DFT results

| Crystal | Space group | System | Theory | Result |
|---|---|---|---|---|
| farringtonite Mg3(PO4)2 | P21/c | - | HSE06 | calculated least direct gap 7.19 eV |
| TaW₇ | No. 123 | - | BEEF-vdW | volume 16.4 Å³ per atom |
| CsCuZrSe₃ | No. 63 | temperature: 300, doping: 20 | scattering in proportion to the density of states in r2SCAN | Seebeck coefficient with 10²⁰ electrons per cm³ at 300 K, with scattering in proportion to the density of states -179 μV/K; Seebeck coefficient with 10²⁰ holes per cm³ at 300 K, with scattering in proportion to the density of states 86 μV/K |
| BiHg₈Cd₇O₁₆ | No. 12 | (010)-oriented surface | r2SCAN | surface energy 0.48 J/m² |